First-principles data

Calculations on K2PdAs2 (Cmcm) (evaluated at temperature T = 300 K) with r2SCAN+rVV10 yield a κph ∥ a of 0.77 W m⁻¹ K⁻¹, a phonon thermal conductivity along b of 0.81 W m⁻¹ K⁻¹ and a lattice thermal conductivity along the c axis of 1.2 W m⁻¹ K⁻¹.
Calculations on Y2Be2SiO7 (P-421m) (at 600 K) with r2SCAN meta-GGA yield a κph ∥ a of 4.2 W m⁻¹ K⁻¹, a phonon thermal conductivity along b of 4.2 W m⁻¹ K⁻¹ and a lattice thermal conductivity along the c axis of 3.8 W m⁻¹ K⁻¹.